| formula | space group | theory | remark | CsSe3–RbSe3 mixing energy (P-1 endmembers as reference) [meV/atom] |
|---|---|---|---|---|
| CsRbSe6 | P1, No. 1 | MS-B86bl | doubtful: it includes the strain energy of another functional's geometry | 2.210 |